Calculated properties

beta-tritin tetranitride, (0001) plane strained biaxially by -3% by r²SCAN (remark: doubtful) => energy relative to the unstrained cell 22.45 meV/atom
Al₂PAs (space group P3m1), [0001]–[11̄00] shear strain: +1.2% by PET-OMat-S+D3(BJ) (machine-learned potential) => energy relative to the unstrained cell 0.336 meV/atom, shear stress 0.422 GPa
SnCu₆Ge (space group Pmm2), +2% uniaxial strain parallel to [001] by PBE (remark: doubtful) => energy relative to the unstrained cell 1.213 meV/atom
Al₂AgNi (space group R3m), (0001) plane strained biaxially by -3% by PW91 (remark: doubtful) => energy relative to the unstrained cell 18.98 meV/atom